## hydroxylated monoclinic HfO2(001), with 7.6 bridging OH per nm², after replacing 1.9 OH per nm² by Br, reaction OH(surface) + 1/2 Br2(g) → Br(surface) + 1/2 O2(g) + 1/2 H2(g), 1.05 nm² cell
RPBE//r2SCAN+rVV10 results
remark: not checked against measurements
ΔE<sub>r</sub> averaged over coverage from 0 to this value: 1.80 eV

## bare Al(111) following iodine adsorption, 1.2 × 10¹⁴ cm⁻² I added, reaction I(g) → I(surface), surface area of 0.83 nm² per cell
rev-vdW-DF2//r2SCAN+rVV10 results
remark: r2SCAN+rVV10 missed its lab check
ΔE<sub>r</sub> averaged over coverage from 0 to this value: -2.51 eV

## Si<sub>0.5</sub>Ge<sub>0.5</sub>(100)-(2×1):Cl surface (one Cl on each dimer atom) with 3.3 O per nm² then adsorbed, reaction 1/2 O2(g) → O(surface), surface area of 1.23 nm² per cell
RPBE//r2SCAN+rVV10 results
remark: r2SCAN+rVV10 missed its lab check on metals; a rebuilt layer, which a real surface needn't reach; one random arrangement of the alloy
ΔE<sub>r</sub> averaged over coverage from 0 to this value: -3.10 eV
average ΔE of reaction over the coverage range from 1.6 per nm² to the present coverage: -3.20 eV

## bare Cu(110) following hydrogen adsorption, 8.4 × 10¹⁴ cm⁻² H added, reaction H(g) → H(surface), surface area of 0.72 nm² per cell
RPBE//r2SCAN+rVV10 results
remark: r2SCAN+rVV10 missed its lab check
ΔE<sub>r</sub> averaged over coverage from 0 to this value: -2.32 eV

## Si(100)-(2×1), with one OH and one H on each dimer, and every OH on the same side of the row, after replacing 0.8 OH per nm² by F, reaction OH(surface) + HF(g) → F(surface) + H2O(g), 1.18 nm² cell
HSE06//r2SCAN+rVV10 results
remark: r2SCAN+rVV10 missed its lab check on metals
ΔE<sub>r</sub> averaged over coverage from 0 to this value: -0.35 eV

## initially bare bixbyite In<sub>2</sub>O<sub>3</sub>(111) surface after replacement of 3.4 O/nm² with Cl (2 Cl per O replaced), reaction O(surface) + 2 HCl(g) → 2 Cl(surface) + H2O(g), surface area of 1.78 nm² per cell
rev-vdW-DF2//r2SCAN+rVV10 results
remark: not checked against measurements; a rebuilt layer, which a real surface needn't reach
ΔE<sub>r</sub> averaged over coverage from 0 to this value: -2.06 eV
average ΔE of reaction over the coverage range from 1.7 per nm² to the present coverage: -1.40 eV

## rearranged form of α-cristobalite SiO2(101) with NH2, after replacing 4.9 NH2 per nm² by Cl, reaction NH2(surface) + 1/2 Cl2(g) → Cl(surface) + 1/2 N2(g) + H2(g), 1.63 nm² cell
RPBE//r2SCAN+rVV10 results
remark: not checked against measurements; the surface is metastable, as it has a lower form
ΔE<sub>r</sub> averaged over coverage from 0 to this value: -0.42 eV

## initially unpassivated AlN(10-10) with fluorine adsorbed to an areal density of 2.2 atoms/nm², reaction F(g) → F(surface), surface area of 0.93 nm² per cell
HSE06//r2SCAN+rVV10 results
remark: not checked against measurements
ΔE<sub>r</sub> averaged over coverage from 0 to this value: -4.63 eV

## (10-10)-oriented β-phase Si<sub>3</sub>N<sub>4</sub> with 3 F in place of each of 6.0 N atoms per nm² of its originally bare surface, reaction N(surface) + 3/2 F2(g) → 3 F(surface) + 1/2 N2(g), surface area of 1.32 nm² per cell
RPBE//r2SCAN+rVV10 results
remark: not checked against measurements; a rebuilt layer, which a real surface needn't reach
ΔE<sub>r</sub> averaged over coverage from 0 to this value: -11.98 eV

## initially clean TiN(100) with 5.6 nm⁻² of N replaced, each by 3 F, reaction N(surface) + 3/2 F2(g) → 3 F(surface) + 1/2 N2(g), surface area of 0.71 nm² per cell
rev-vdW-DF2//r2SCAN+rVV10 results
remark: not checked against measurements; a rebuilt layer, which a real surface needn't reach
ΔE<sub>r</sub> averaged over coverage from 0 to this value: -10.48 eV